Computed values

## Zr5SnP2 (I4/mcm)
r²SCAN results
states at the Fermi level per eV per atom of its element (Zr 4d): 1.09
states at the Fermi level per eV per atom of its element (Sn 5s): 0.010
states at the Fermi level per eV per atom of its element (Sn 5p): 0.13
states at the Fermi level per eV per atom of its element (P 3p): 0.13

## RhPt2Al4 (R-3m)
r²SCAN results
states at the Fermi level per eV per atom of its element (Rh 4d): 0.14
states at the Fermi level per eV per atom of its element (Pt 5d): 0.061
states at the Fermi level per eV per atom of its element (Al 3p): 0.11

## Mg5Rh4Bi (P4/mmm)
r²SCAN results
states at the Fermi level per eV per atom of its element (Rh 4d): 0.55
states at the Fermi level per eV per atom of its element (Bi 6s): 0.028
states at the Fermi level per eV per atom of its element (Bi 6p): 0.35

## Zn₄CuMg₅ (P4/mmm)
r²SCAN results
states at the Fermi level per eV per atom of its element (Cu 3d): 0.057
states at the Fermi level per eV per atom of its element (Zn 3d): 0.005

## Sc4Rh2Ir (R-3m)
r²SCAN results
states at the Fermi level per eV per atom of its element (Sc 3d): 0.72
states at the Fermi level per eV per atom of its element (Rh 4d): 0.14
states at the Fermi level per eV per atom of its element (Ir 5d): 0.099

## Np₂NiCsS₄ (Cmcm)
r²SCAN results
states at the Fermi level per eV per atom of its element (Ni 3d): 1.08
states at the Fermi level per eV per atom of its element (Np 6d): 0.10
states at the Fermi level per eV per atom of its element (Np 5f): 0.46
states at the Fermi level per eV per atom of its element (S 3p): 0.11

## GaZnRh₄Fe₂ (P4/mmm)
r²SCAN results
states at the Fermi level per eV per atom of its element (Fe 3d): 0.063
states at the Fermi level per eV per atom of its element (Rh 4d): 0.094
states at the Fermi level per eV per atom of its element (Zn 3d): 0.006
states at the Fermi level per eV per atom of its element (Ga 4s): 0.018
states at the Fermi level per eV per atom of its element (Ga 4p): 0.093

## Ni₇Ca₃C₂ (R3̄m)
r²SCAN results
states at the Fermi level per eV per atom of its element (Ca 3d): 0.096
states at the Fermi level per eV per atom of its element (Ni 3d): 0.35
states at the Fermi level per eV per atom of its element (C 2p): 0.24